Relaxed structures from a DFT study of these cases:
- bulk polar (Pca21) Hf0.5Zr0.5O2; ordered alloy, stress-free
- bulk fcc Cu; stress-free
- a shorted capacitor of polar (Pca21) Hf0.5Zr0.5O2 (001) between Cu(111) electrodes; 8 cation planes thick, ordered alloy, fcc Cu strained to fit the film, abrupt single-domain model

They can include metastable forms, forms that only their symmetry keeps from distorting, and reference structures, such as a clean host or a free molecule. Many lattices were held, and may come from another functional. Learned potentials proposed many of the starting structures, and made any amorphous part.

A periodic stack of film and electrode (75 Cu, 24 Hf, 96 O and 24 Zr atoms), relaxed in r2SCAN+rVV10 with its third lattice vector free:
219
Lattice="5.2469 5.0351 0 -5.2423 10.0702 0 -0.7231 5.6494 31.2973" pbc="T T T"
Zr 2.243 2.812 0.009
Hf -0.314 5.083 0.08
Hf 4.977 5.184 0.08
O 3.202 6.158 0.522
O -2.047 11.181 0.506
O 0.593 1.835 0.681
O -2.037 6.232 0.671
O 0.612 6.774 0.729
O 0.491 11.774 0.904
O -1.403 13.831 1.079
O -1.301 8.881 1.247
O -4.026 9.207 1.189
O 1.268 9.247 1.181
O -1.367 3.779 1.292
O 1.214 4.167 1.288
Zr 2.605 5.243 2.482
Hf 0.01 7.864 2.479
Zr -2.563 10.198 2.466
Zr 2.615 10.273 2.52
Hf 0.008 12.89 2.535
Hf 0.025 2.865 2.59
O 4.418 6.149 3.108
O -3.45 11.947 3.132
O -0.842 6.176 3.204
O 1.805 6.929 3.18
O 1.759 11.951 3.245
O -0.892 11.236 3.256
O -4.165 9.278 3.736
O 1.052 9.264 3.735
O -1.556 13.913 3.698
O -1.537 3.827 3.783
O 1.072 4.251 3.781
O -1.54 8.843 3.763
Hf -0.335 10.215 5.044
Zr -2.926 12.907 5.027
Hf -0.319 15.253 5.01
Hf -0.332 5.19 5.059
Zr -2.952 7.894 5.067
Zr 2.292 7.895 5.058
O 0.507 1.884 5.649
O -2.095 6.157 5.701
O 3.156 6.155 5.657
O 0.523 6.904 5.717
O -2.099 11.186 5.713
O 0.513 11.938 5.718
O -1.387 3.815 6.304
O 1.225 4.215 6.289
O -1.382 8.848 6.303
O -4.038 9.28 6.286
O 1.215 9.271 6.292
O -1.374 13.882 6.259
Hf 0.015 2.861 7.559
Zr 2.636 5.202 7.557
Hf 0.017 7.895 7.574
Zr -2.606 10.229 7.584
Zr 2.636 10.237 7.582
Hf 0.01 12.926 7.56
O -0.825 6.169 8.224
O 4.423 6.167 8.203
O 1.796 6.94 8.193
O -0.828 11.206 8.235
O -3.459 11.971 8.189
O 1.791 11.978 8.194
O 1.071 4.238 8.816
O -1.524 8.844 8.83
O 3.722 8.844 8.825
O -4.174 9.266 8.818
O 1.074 9.272 8.828
O -1.532 13.886 8.803
Hf -0.333 5.184 10.087
Zr -2.955 7.88 10.105
Zr 2.293 7.888 10.103
Hf -0.333 10.214 10.098
Zr -2.951 12.912 10.086
Hf -0.327 15.251 10.078
O -2.119 6.122 10.693
O 3.128 6.126 10.691
O 0.501 6.924 10.718
O -2.124 11.159 10.697
O -4.752 11.96 10.708
O 0.493 11.962 10.71
O 1.202 4.232 11.347
O -1.393 13.87 11.341
O 1.203 14.314 11.347
O -1.396 8.832 11.36
O 3.848 8.84 11.357
O 1.208 9.277 11.361
Hf 0.017 2.852 12.589
Zr 2.634 5.197 12.594
Hf 0.027 7.885 12.606
Zr -2.595 10.226 12.622
Zr 2.658 10.241 12.63
Hf 0.024 12.906 12.59
O 1.856 6.992 13.137
O -3.421 12.022 13.143
O 1.859 12.042 13.099
O -0.763 6.104 13.177
O -0.776 11.131 13.157
O -0.783 16.18 13.184
O 1.087 4.245 13.9
O -1.487 8.808 13.893
O 3.771 8.801 13.897
O 1.097 9.291 13.899
O -1.515 13.846 13.87
O 1.104 14.311 13.877
Hf -0.367 5.171 15.143
Zr -2.963 7.85 15.087
Zr 2.293 7.89 15.081
Hf -0.358 10.211 15.124
Zr -2.979 12.9 15.079
Hf -0.358 15.21 15.064
O -2.261 11.024 15.419
O 2.967 10.984 15.39
O 0.378 12.095 15.401
O 0.434 7.011 15.479
O -2.205 16.104 15.542
O -4.841 11.994 15.563
O -1.477 8.742 16.421
O -1.467 13.815 16.435
O -4.113 14.293 16.44
O 1.105 14.371 16.446
O 3.746 8.715 16.49
O 1.15 9.257 16.469
Hf 0.003 7.731 17.443
Hf 0.026 12.776 17.403
O -0.699 5.879 17.479
Zr -2.593 10.292 17.457
Zr 2.631 10.31 17.501
O -0.659 10.932 17.468
Hf -5.214 12.765 17.473
Zr -2.629 15.315 17.495
O 1.952 12.181 17.567
O -3.286 12.121 17.766
O 1.847 7.037 17.874
O -0.772 16.037 17.897
Cu 1.863 12.936 19.82
Cu -0.213 4.93 19.872
Cu 1.546 6.644 19.958
Cu 3.306 8.334 20.042
Cu 0.091 11.274 20.043
Cu -2.362 11.992 19.964
Cu -0.579 13.629 20.041
Cu -1.182 16.012 19.979
Cu -0.947 7.276 20.128
Cu 0.792 8.963 20.062
Cu -1.63 9.565 20.065
Cu -3.017 14.352 20.105
Cu 1.223 15.261 20.112
Cu 2.544 10.593 20.234
Cu -4.763 12.709 20.205
Cu 0.163 6.329 22.092
Cu 1.901 8.021 22.121
Cu -1.273 11.029 22.098
Cu -3.699 11.687 22.138
Cu 0.51 12.692 22.092
Cu -1.96 13.367 22.131
Cu -0.22 15.057 22.132
Cu -2.646 15.76 22.079
Cu -0.558 8.676 22.197
Cu -2.994 9.32 22.152
Cu 3.669 9.693 22.196
Cu 1.157 10.354 22.214
Cu 2.927 12.039 22.162
Cu -4.399 14.07 22.186
Cu -0.92 17.402 22.151
Cu 0.504 7.731 24.237
Cu -1.95 8.398 24.241
Cu -0.214 10.097 24.247
Cu -2.648 10.751 24.2
Cu -0.894 12.425 24.208
Cu -3.353 13.096 24.214
Cu 0.842 14.099 24.179
Cu -1.621 14.784 24.196
Cu -4.044 15.464 24.2
Cu 0.14 16.454 24.213
Cu -2.307 17.136 24.239
Cu -0.555 18.803 24.23
Cu -1.257 6.075 24.252
Cu 2.248 9.412 24.258
Cu 1.552 11.757 24.268
Cu -0.211 5.122 26.267
Cu 0.85 9.149 26.313
Cu -1.578 9.804 26.282
Cu 0.179 11.496 26.342
Cu -2.306 12.168 26.294
Cu -4.756 12.822 26.284
Cu 1.898 13.171 26.315
Cu -0.555 13.831 26.277
Cu -3.001 14.506 26.296
Cu 1.211 15.5 26.254
Cu -1.257 16.177 26.315
Cu -3.69 16.843 26.331
Cu -0.89 7.478 26.357
Cu 2.607 10.796 26.395
Cu -1.928 18.536 26.351
Cu -4.437 14.259 28.242
Cu -2.924 9.512 28.295
Cu -1.243 11.25 28.287
Cu -3.66 11.877 28.322
Cu -0.167 15.225 28.265
Cu 0.133 6.541 28.421
Cu 1.921 8.165 28.369
Cu -0.502 8.845 28.448
Cu 2.97 12.206 28.424
Cu 0.5 12.899 28.448
Cu -1.961 13.565 28.421
Cu -0.936 17.572 28.434
Cu 3.615 9.866 28.51
Cu 1.228 10.575 28.498
Cu -2.695 15.926 28.469
O 0.389 17.031 29.875
O 0.076 14.302 30.015
O -2.59 14.648 30.029
O -5.414 14.714 29.98
O -2.406 9.779 30.123
O 0.328 9.77 30.102
Zr -3.891 13.377 31.153
Hf -1 15.744 31.191
Zr 1.594 13.594 31.261
